Compound; Case; Theory; Remark; Core-level O 1s binding energy (from the vacuum level of the adsorbate-free surface, calibrated to one measured line) [eV]; Core-level O 1s binding-energy shift (relative to the substrate's own line) [eV]
TMS-functionalized α-cristobalite SiO2(101) with 2.4 O-TMS and 2.4 OH per nm²; "surface O atom (bonded to H and Si, and to Al of the adsorbate; 3.4 Å below the adsorbate-free surface's top heavy atom) beside intact adsorbed AlMe3, coverage 0.61 per nm²"; HSE06 ΔSCF on r2SCAN+rVV10 geometries; "its lab check passed, but had no case like this; one of several forms of this termination"; 538.84; 1.61